Computed values

the gas-phase reaction AlMeCl2 + NH3 → AlMeCl(NH2) + HCl was studied in ωB97M-V//PBE0-D3(BJ) (remark: not checked against measurements), where its Gibbs energy of reaction at 700 K and 1 bar equals 65 kJ/mol. the gas-phase reaction Hf(iPr)(OMe)3 → Hf(OMe)3 + iPr was studied in ωB97M-V//PBE0-D3(BJ) (remark: not checked against measurements), where its Gibbs energy of reaction at 700 K and 1 bar equals 143 kJ/mol.